Computed values

DFT-PBEsol gives the neutral Zn vacancy in UNi₄Zn (space group F-43m, #216) (24-atom cell, from the pure elements) an E_form of 1.57 eV.

MACE-MPA-0 (machine-learned potential) gives a neutral Te-on-Ca antisite in CaY₂Te₃ (space group P-3m1, #164) (24-atom cell, from the pure elements) an E_form of 2.54 eV.

MACE-MPA-0 (machine-learned potential) predicts that the neutral In vacancy in La₇In (space group Fm-3m, #225) (32-atom cell, La-rich) has an E_form of 1.27 eV.

PET-OMat-S+D3(BJ) (machine-learned potential) gives a neutral Ag-on-Mg antisite in MgAg₂SiS₄ (space group I-42m, #121) (32-atom cell, from the pure elements) an E_form of 2.80 eV.

DFT-PBEsol gives the neutral Ge vacancy (4-fold site) in Fe₂Ge₃ (space group P-4c2, #116) (40-atom cell, Ge-rich) an E_form of 3.10 eV.

SevenNet-0+D3(BJ) (machine-learned potential) gives a neutral native Hg interstitial in Hg₃Zn₅S₄Te₄ (space group Pm, #6) (32-atom cell, from the pure elements) an E_form of 0.92 eV.

DFT-PBEsol gives a neutral Au-on-Mg antisite in BaMgAu (space group P-6m2, #187) (24-atom cell, from the pure elements) an E_form of -0.78 eV.

PET-MAD-S 1.6 (machine-learned potential) predicts that a neutral Rh-on-Au antisite (next to 6 Rh and 8 Zn) in Rh₂Au₃Zn₄ (space group P-3m1, #164) (36-atom cell, from the pure elements) has an E_form of -0.62 eV.

r2SCAN+SOC gives the neutral Sr vacancy in SrMg₂PtIn (space group I4mm, #107) (25-atom cell, from the pure elements) (remark: doubtful: it includes the strain energy of another functional's geometry) an E_form of 2.27 eV.

r2SCAN-L gives the neutral W vacancy (next to 2 Ti and 6 W) in TiW₇ (space group Im-3m, #229) (32-atom cell, W-rich) (remark: doubtful: it includes the strain energy of another functional's geometry) an E_form of 3.66 eV.

MACE-MPA-0 (machine-learned potential) gives the neutral Ga vacancy in Zr₄Ru₅Ga (space group P4/mmm, #123) (40-atom cell, from the pure elements) an E_form of 3.00 eV.

DFT (r2SCAN) gives a neutral Sn-on-Cu antisite (site 1 of 3) in AuCuSn2 (space group P1) (24-atom cell, from the pure elements) an E_form of 0.87 eV.